Within DFT-PBEsol, the (0 0 1) surface plane of CaPtGe (#198) (thickness t = 12.9 Å) is found to have a work function of 3.86 eV.